Calculated properties

formula & space group & case & theory & remark & result \\
\hline
AlH$_{2}$(CH$_{2}$CHCH$_{2}$) on Al-terminated NiAl(100) & - & - & r²SCAN+rVV10//rev-vdW-DF2 & the same calculation in rev-vdW-DF2 missed its lab check on binding energies; some starts fell apart, so it may be short-lived & adsorption free energy in the harmonic approximation at 200 °C and 10 Pa -2.14 eV; adsorption free energy in the harmonic approximation at 300 °C and 10 Pa -1.84 eV; adsorption free energy in the harmonic approximation at 400 °C and 10 Pa -1.54 eV \\
monoclinic zirconium(IV) oxide & P2$_{1}$/c & substitutional W on the Zr site (WZr), charge -1, spin 3/2, about C1 symmetry, nucleus: Zr with 7 O at 2.05 to 2.27 Å, 3.18 Å from the atom with the most spin & HSE06 & hardly checked against measurements for such a metal; the isotropic part is numerically unsure by about 3 MHz; the isotropic part lacks core polarization & a$_{iso}$(⁹¹Zr) -3.86 MHz \\
amorphous Si3N4 with 4.3 F and 4.3 NH per nm² & - & surface Si atom (bonded to 4 N, and to N of the adsorbate; 1.5 Å below the adsorbate-free surface's top heavy atom) beside intact adsorbed HNMe2, coverage 0.86 per nm² & HSE06 ΔSCF on r²SCAN+rVV10 geometries & its lab check passed, but had no case like this; one small patch, and a learned potential made the glass; the surface is metastable, as it has a lower form & BE(Si 2p3/2) relative to E$_{vac}$ of the surface prior to adsorption (single-line experimental calibration) 107.14 eV; binding energy offset of the silicon 2p3/2 photoemission peak from the substrate's own peak 0.05 eV \\
wurtzite ZnO & P63mc & N on O's site next to a vacancy of O, charge +2, Cs symmetry, atom: the defect's N, with 4 Zn as neighbours & r²SCAN & - & ω$_{E}$ (stiffest axis, all other atoms clamped) 631 cm^-1; second-highest vibrational wavenumber from the single-atom partial Hessian (all other atoms frozen) 472 cm^-1; lowest principal Einstein frequency of the atom with the rest of the lattice held fixed 423 cm^-1 \\
clean RuAl(110) surface & - & ordered monolayer of the phosphonic acid C6H7O3P (R-PO(OH)2 → RPO3H* + ½ H2, R = phenyl), 3.99 molecules per nm², 2 per cell & BEEF-vdW on rev-vdW-DF2 geometries & this kind of calculation missed its lab check; r2SCAN+rVV10's magnetism here may be an artefact; such changes were mostly too negative & change in work function after coating (Δφ) -1.58 eV \\
o-phase Hf$_{0.5}$Zr$_{0.5}$O$_{2}$(100) on an amorphous SiO$_{2}$ layer & - & O vacancy with added N (charge +3; spin moment 2 μB; 0.1 Å into the orthorhombic Hf0.5Zr0.5O2 from the interface; nearest its centre are N at 0.0 Å, O at 1.2 Å and Hf at 2.2 Å) in a stack & PBEsol on HSE06 geometries & atoms' shifts narrowly missed their lab check; one small model of the interface; the alloy is an ordered stand-in; includes a wider rearrangement of the stack; atoms move off their sites & defect-induced initial-state O 1s core-level shift for one atom 3.3 Å from the defect center 0.62 eV; defect-induced initial-state O 1s core-level shift for one atom 3.4 Å from the defect center 0.69 eV; defect-induced initial-state Si 2p core-level shift for one atom 3.4 Å from the defect center 0.89 eV; defect-induced initial-state Si 2p core-level shift for one atom 3.5 Å from the defect center 0.47 eV \\
gaseous tBu-amd & - & name: the neutral radical of the N,N'-di-tert-butylacetamidinato ligand & G0W0@ωB97X-D3(BJ)//ωB97X-D3(BJ) & not checked against measurements & binding energy of occupied level 25 counted down from the HOMO, degenerate levels counted once 22.1 eV; binding energy of occupied level 26 counted down from the HOMO, degenerate levels counted once 22.7 eV; binding energy of occupied level 27 counted down from the HOMO, degenerate levels counted once 23.1 eV; binding energy of occupied level 28 counted down from the HOMO, degenerate levels counted once 23.9 eV; binding energy of occupied level 29 counted down from the HOMO, degenerate levels counted once 25.2 eV; binding energy of occupied level 30 counted down from the HOMO, degenerate levels counted once 26.8 eV \\
amorphous InGaZnO$_{4}$ with a surface OH density of 6.9 nm⁻² & - & loss peak (mostly the O-H stretch of OH bonded to Ga and In) in the infrared difference spectrum (after less before, reacting groups only, field normal to the surface, 20 cm-1 line width) of the step O-H* + ZnEt2 → O-ZnEt* + C2H6, 1.2 nm² cell & r²SCAN+rVV10 & such values missed their lab check in r2SCAN+rVV10; one small patch, and a learned potential made the glass; noisy force constants; the product may have lower forms & harmonic normal-mode frequency 3804 cm^-1 \\
amorphous In-Ga-Zn oxide (In:Ga:Zn = 3:2:1) & - & In atom (with a share of the trapped electrons; neighbours O at 2.12, 2.12, 2.17 and 2.45 Å; nearest metal In at 2.90 Å; 1.69 Å from the defect) at an O vacancy with one H 2.8 Å away (charge -1; as H on metal; the missing O was bonded to 4 In; the metals nearest to the vacant site are In at 1.7 Å, In at 2.0 Å, In at 2.2 Å, In at 2.4 Å and Ga at 3.4 Å) & r²SCAN ΔSCF & not checked against measurements; a learned potential made the glass; it may ionize in a larger cell; metals trap two of the electrons, and in HSE06 such forms are almost never as stable as charge +1; without the cell's charged background, about 0.2 eV higher per unit of positive charge & In 3d core-level shift (CLS) from the mean In binding energy in the pristine film -0.68 eV \\
m-HfO2 & - & Tc on Hf's site, charge +3, atom: O with 1 Tc at 1.80 Å and 2 Hf at 2.27 to 2.32 Å, 1.8 Å from the defect & r²SCAN ΔSCF & such values missed their lab check; less sure, as charge may have moved towards the hole & O 1s BE shift referenced to the same crystallographic site in the pristine host 1.84 eV; O 1s core-level shift with respect to the site-averaged pristine bulk value 1.59 eV; final-state relaxation contribution to the O 1s BE shift from the perfect-lattice value at the same site -1.10 eV \\
α-cristobalite SiO$_{2}$(101) with a single-silanol density of 4.9 nm⁻² & - & band of the Si-O stretch of OH bonded to Si (mixed with the bend of OH bonded to Si; motion of the slab's own bonds; the lower in wavenumber of 2 such; one mode per cell) at the reacting site after the step O-SiMe3* + AlMe3 → O-AlMe2* + SiMe4 (earlier: SiMe3(NMe2) binds at O-H and loses NMe2 as HNMe2), 1.6 nm² cell & r²SCAN+rVV10 & such values missed their lab check in r2SCAN+rVV10; the product may have lower forms & harmonic normal-mode frequency 929 cm^-1 \\
the reaction PH* → H* + P* on Pt(111) & - & - & harmonic transition-state theory on optB88-vdW//rev-vdW-DF2 & the same calculation in rev-vdW-DF2 missed its lab check on barriers; the saddle is mainly another motion than the bond's breaking & log10 of the forward rate constant in s⁻¹ at 200 °C 8.1; log10 of the forward rate constant in s⁻¹ at 300 °C 9.1; log10 of the forward rate constant in s⁻¹ at 400 °C 9.7; log10 of the reverse rate coefficient in s⁻¹ per surface site at 300 °C, for unit coverages of the reacting species 4.3 \\
ScCp3 adsorbed on Al/Sc-terminated Al3Sc(111) precovered with 6.9 H per nm² & - & 2.03 nm² cell & RPBE//rev-vdW-DF2 & the same calculation in rev-vdW-DF2 missed its lab check on clean surfaces; the surface itself rearranges; the search may have missed a lower arrangement of the layer & binding energy to the surface (negative if bound) 0.09 eV; change in adsorption energy relative to the clean surface (positive = weaker binding) 0.32 eV \\
amorphous Ta2O5 & - & one Ne atom, at one cell's lowest site, centred 2.82 Å from the nearest atom of the undisturbed glass, closest contact Ne to O 2.83 Å & r²SCAN on r²SCAN+rVV10 geometries & not checked against measurements; a learned potential made the glass & gas insertion energy E$_{ins}$ (w.r.t. the free gas, negative for binding) -0.03 eV \\
SiH3(NMe2) adsorbed on GaAs(100)-(2×2), ending in As-S pairs & - & coverage 0.78 per nm², intact & r²SCAN+rVV10 & not checked against measurements & ΔE$_{ads}$ (negative means binding) -0.54 eV \\
porous organosilicate glass (SiCOH) with two methyl groups to three Si (modelled as Si27C18O45H54) & - & reaction Si-CH3 + H2S → Si-SH + CH4 of one molecule with one Si-CH3 bond, at one 1.84 Å bond picked as typical, with the attacked Si bonded to 3 O and 1 C, and the leaving C to 3 H and 1 Si at angles of 110°, 111° and 111° to the bond & r²SCAN+rVV10 & not checked against measurements; the glass is a bond-switching model & relative energy ΔE of the reactant complex (free gas + empty glass = 0) -0.36 eV \\
the reaction CHCHNH2* → CHCHNH* + H* on Ni/Si-terminated NiSi(010) (axes b < a < c) & - & - & harmonic transition-state theory on optB88-vdW//rev-vdW-DF2 & the same calculation in rev-vdW-DF2 missed its lab check on barriers & log10 of the forward rate constant in s⁻¹ at 200 °C 9.5; log10 of the forward rate constant in s⁻¹ at 300 °C 10.3; log10 of the forward rate constant in s⁻¹ at 400 °C 10.9; log10 of the reverse rate coefficient in s⁻¹ per surface site at 300 °C, for unit coverages of the reacting species 3.9 \\
luzonite Ga$_{3}$AlAs$_{4}$ & P$\bar{4}$3m & substitutional Ba on the Al site (BaAl), an ordered alloy & r²SCAN with HSE06 band edges & this method missed its lab check on levels & zero-phonon line for electron capture in charge state 0 0.91 eV; lattice relaxation energy for electron capture by the 0 charge state 0.33 eV; mean phonon energy E$_{ph}$ for capture of an electron by the 0 charge state 14 meV; lower bound on the Huang–Rhys factor S for electron capture in charge state 0 24.5; classical barrier for nonradiative electron capture in the 0 charge state 0.25 eV; spectral width of the emission at room temperature (e⁻ capture, initial q = 0) 0.31 eV \\
Co migration along the hcp Ru (11$\bar{2}$1)[1$\bar{1}$00] symmetric tilt GB & - & - & PBEsol & the same calculation in r2SCAN missed its lab check & E$_{m}$(Co_Ru–V_Ru) along [1$\bar{1}$00] 1.63 eV; E$_{m}$(Co_Ru–V_Ru) along [11$\bar{2}$$\bar{6}$] 1.63 eV \\
clean GaN(10$\bar{1}$0) & - & surface N atom (bonded to 3 Ga, and to F of the adsorbate; 0.1 Å below the adsorbate-free surface's top heavy atom) beside reacted SF6 (split into F3S (on N), F (on N) and 2 × F (on Ga)), coverage 1.01 per nm² & r²SCAN ΔSCF on r²SCAN+rVV10 geometries & its lab check passed, but had no case like this; other products may be lower & N 1s initial-state shift vs. the substrate line 1.97 eV \\
wurtzite aluminium nitride & P6$_{3}$mc & Y–H defect pair (Y$_{Al}$–H$_{i}$), charge +1, Cs symmetry, local vibrational mode: the 3rd highest of 4, a bend or wag of H across its bond to N & PBEsol at r²SCAN's lattice & - & mode frequency (harmonic) 935 cm^-1 \\
hexagonal La$_{2}$O$_{3}$(0001) hydroxylated to 10.0 OH/nm² & - & reaction O-H* + O-ZrCl3* → (O)2ZrCl2* + HCl (later ligand exchange; following O-H* + ZrCl4 → O-ZrCl3* + HCl; the grafted Zr is bonded to one O and two OH of the surface), 1.20 nm² cell & HSE06-D3(BJ)//r²SCAN+rVV10 & not checked against measurements; may be largely strain; other bonds change too & reaction energy including product desorption 2.40 eV; energy of reaction to the adsorbed products (desorption not included) 1.51 eV; desorption energy of the gaseous product 0.89 eV \\
iridium(IV) oxide & P4$_{2}$/mnm & vacancy-mediated migration of Sb, on Ir's site, paired with a vacancy of Ir & PBEsol on r²SCAN geometries & the same calculation in r2SCAN missed its lab check; a structure wasn't relaxed in its final electronic state & extrinsic diffusion activation energy (fixed vacancy concentration) 4.53 eV \\
atomic Cl adsorbed on Si-terminated CoSi2(111) precovered with 1.3 iPr-amd per nm² & - & 1.49 nm² cell, iPr-amd: N,N'-diisopropylacetamidinate & r²SCAN+rVV10//rev-vdW-DF2 & the same calculation in rev-vdW-DF2 missed its lab check on clean surfaces; the clean surface's cell may differ in width & change in adsorption energy relative to the clean surface (positive = weaker binding) -0.07 eV \\